First-principles data

With hybrid DFT (HSE06), we obtain for Li2SiN2 [Ibam] a theoretical lowest direct bandgap of 5.64 eV and a mass density of 2.42 g/cm^3.

Calculations on the rubidium thallium oxide Rb3TlO3 [C2/m] with DFT-PBE yield a theoretical lowest direct bandgap of 1.48 eV.

Calculations on LuBi(BO3)2 [P21/m] with hybrid DFT (HSE06) yield a theoretical lowest direct bandgap of 5.10 eV.

With hybrid DFT (HSE06), we obtain for BiCuI4 [Imma] a theoretical lowest direct bandgap of 2.64 eV, a mass density of 4.62 g/cm^3 and an energy above the convex hull of competing phases of 55 meV/atom.